Calculated properties

formula, system, method, remark, result
crystalline InP (F-43m) containing 6.25 Hg_In impurities per hundred In sites (1.2×10²¹ cm⁻³), "periodically repeated neutral impurity, at the pure host's r2SCAN+rVV10 lattice constants, SOC not included", LAK on r2SCAN geometries, not checked against measurements, number of free holes per dopant atom 1
2H-MoTe2 (P63/mmc) with Ta on 4.17% of the Mo sites (5.4×10²⁰ cm⁻³), "bulk layered crystal, periodic array of neutral dopants, at the undoped r2SCAN+rVV10 lattice, no spin-orbit coupling", LAK on r2SCAN+rVV10 geometries, not checked against measurements, number of free holes per dopant atom 1
"C-doped AlP (F-43m, 3.8×10²⁰ cm⁻³, 1.56% of P sites substituted)", "periodically doped with neutral impurities, r2SCAN cell parameters from before doping, excluding SOC", TASK on r2SCAN geometries, not checked against measurements, number of free holes per dopant atom 1
InAs (F-43m) with Ca on 6.25% of the In sites (1.1×10²¹ cm⁻³), "periodic array of neutral dopants, at the undoped r2SCAN+rVV10 lattice, no spin-orbit coupling", LAK on r2SCAN geometries, not checked against measurements, number of free holes per dopant atom 1
vanadium-doped 2H-MoS2 (P63/mmc) at a doping level of 5.8×10²⁰ atoms/cm³ (3.12% Mo-site substitution), "periodically doped bulk layered solid, neutral dopants, cell held at the pristine r2SCAN+rVV10 size and shape, no spin-orbit interaction", HSE06 on r2SCAN+rVV10 geometries, not checked against measurements, number of free holes per dopant atom 1; calculated bandgap of the undoped material 1.489 eV
"Ca-doped GaAs (F-43m, 3.4×10²⁰ cm⁻³, 1.56% of Ga sites substituted)", "periodically doped with neutral impurities, r2SCAN cell parameters from before doping, excluding SOC", LAK on r2SCAN geometries, not checked against measurements, number of free holes per dopant atom 1
"As-substituted 2H-MoS2 (P63/mmc, 1.56% of S replaced, N_As = 5.8×10²⁰ cm⁻³)", "periodically doped bulk layered solid, neutral dopants, cell held at the pristine r2SCAN+rVV10 size and shape, no spin-orbit interaction", HSE06 on r2SCAN+rVV10 geometries, not checked against measurements, number of free holes per dopant atom 1; calculated bandgap of the undoped material 1.489 eV
"GaAlAs2:Be (P-4m2, 12.5% of Ga sites, [Be] = 1.4×10²¹ cm⁻³)", "ordered alloy supercell, periodic charge-neutral doping, pristine r2SCAN lattice constants, SOC not included", TASK on r2SCAN geometries, not checked against measurements, number of free holes per dopant atom 1
"substitutional Si_(1−x)Zn_x (Fd-3m, x = 3.12%, [Zn] = 1.5×10²¹ cm⁻³)", "periodically doped with neutral impurities, r2SCAN cell parameters from before doping, excluding SOC", HSE06 on r2SCAN geometries, not checked against measurements, number of free holes per dopant atom 2; calculated bandgap of the undoped material 1.142 eV
"Ta-substituted 2H-MoS2 (P63/mmc, 3.12% of Mo replaced, N_Ta = 5.8×10²⁰ cm⁻³)", "periodically doped bulk layered solid, neutral dopants, cell held at the pristine r2SCAN+rVV10 size and shape, no spin-orbit interaction", TASK on r2SCAN+rVV10 geometries, not checked against measurements, number of free holes per dopant atom 1
"Be-doped InSb (F-43m, 9.0×10²⁰ cm⁻³, 6.25% of In sites substituted)", "periodically repeated neutral impurity, at the pure host's r2SCAN+rVV10 lattice constants, SOC not included", HSE06 on r2SCAN geometries, not checked against measurements, number of free holes per dopant atom 1; calculated bandgap of the undoped material 0.315 eV
"InAlP2:Be (P-4m2, 12.5% of In sites, [Be] = 1.4×10²¹ cm⁻³)", "ordered alloy supercell, periodic charge-neutral doping, pristine r2SCAN lattice constants, SOC not included", LAK on r2SCAN geometries, not checked against measurements, number of free holes per dopant atom 1
diamond (Fd-3m) with B on 0.781% of the C sites (1.4×10²¹ cm⁻³), "periodic array of neutral dopants, at the undoped r2SCAN lattice, no spin-orbit coupling", LAK on r2SCAN geometries, not checked against measurements, number of free holes per dopant atom 1
AlAs (F-43m) with Zn on 1.56% of the Al sites (3.4×10²⁰ cm⁻³), "periodic array of neutral dopants, at the undoped r2SCAN lattice, no spin-orbit coupling", LAK on r2SCAN geometries, not checked against measurements, number of free holes per dopant atom 1
InSb (F-43m) with Si on 1.56% of the Sb sites (2.3×10²⁰ cm⁻³), "periodic array of neutral dopants, at the undoped r2SCAN+rVV10 lattice, no spin-orbit coupling", r²SCAN, not checked against measurements, number of free holes per dopant atom 1
2H-MoTe2 (P63/mmc) with V on 3.12% of the Mo sites (4.1×10²⁰ cm⁻³), "bulk layered crystal, periodic array of neutral dopants, at the undoped r2SCAN+rVV10 lattice, no spin-orbit coupling", LAK on r2SCAN+rVV10 geometries, not checked against measurements, number of free holes per dopant atom 1
"InAlP2:Mg (P-4m2, 12.5% of Al sites, [Mg] = 1.4×10²¹ cm⁻³)", "ordered alloy supercell, periodic charge-neutral doping, pristine r2SCAN lattice constants, SOC not included", r²SCAN, not checked against measurements, number of free holes per dopant atom 1
"Ca-doped InP (F-43m, 6.1×10²⁰ cm⁻³, 3.12% of In sites substituted)", "periodically repeated neutral impurity, at the pure host's r2SCAN+rVV10 lattice constants, SOC not included", HSE06 on r2SCAN geometries, not checked against measurements, number of free holes per dopant atom 1; calculated bandgap of the undoped material 1.393 eV
2H-phase MoSe2 (P63/mmc) with 6.25% substitution of Sb for Se (dopant density 2.0×10²¹ cm⁻³), "periodically doped bulk layered solid, neutral dopants, cell held at the pristine r2SCAN+rVV10 size and shape, no spin-orbit interaction", r2SCAN on r2SCAN+rVV10 geometries, not checked against measurements, number of free holes per dopant atom 1
heavily B-doped Si3Ge (P-4m2) with 1.04% substitution on the Si sublattice (3.8×10²⁰ cm⁻³), "ordered alloy, supercell with periodic neutral dopants, site neighbouring 4 Si, lattice constants from r2SCAN for the undoped host, -42m site, no spin-orbit", HSE06 on r2SCAN geometries, "not checked against measurements; another form is close in energy, and other methods may prefer it", number of free holes per dopant atom 1
2H-WSe2 (space group P63/mmc) doped with 2.0×10²¹ cm⁻³ vanadium occupying 12.5% of the tungsten sites, "periodically doped bulk layered solid, neutral dopants, cell held at the pristine r2SCAN+rVV10 size and shape, no spin-orbit interaction", LAK on r2SCAN+rVV10 geometries, not checked against measurements; one dopant per cell can't show mixed charge states, number of free holes per dopant atom 1
crystalline BP (F-43m) containing 6.25 Si_P impurities per hundred P sites (2.7×10²¹ cm⁻³), "periodically doped with neutral impurities, r2SCAN cell parameters from before doping, excluding SOC", LAK on r2SCAN geometries, not checked against measurements, number of free holes per dopant atom 1
"Cu-doped CdTe (F-43m, 4.5×10²⁰ cm⁻³, 3.12% of Cd sites substituted)", "periodically repeated neutral impurity, at the pure host's r2SCAN+rVV10 lattice constants, SOC not included", LAK on r2SCAN geometries, not checked against measurements, number of free holes per dopant atom 1
"Sb-doped CdTe (F-43m, 9.0×10²⁰ cm⁻³, 6.25% of Te sites substituted)", "periodically repeated neutral impurity, at the pure host's r2SCAN+rVV10 lattice constants, SOC not included", HSE06 on r2SCAN geometries, not checked against measurements, number of free holes per dopant atom 1; calculated bandgap of the undoped material 1.541 eV
"As-doped ZnTe (F-43m, 5.6×10²⁰ cm⁻³, 3.12% of Te sites substituted)", "periodically repeated neutral impurity, at the pure host's r2SCAN+rVV10 lattice constants, SOC not included", TASK on r2SCAN geometries, not checked against measurements, number of free holes per dopant atom 1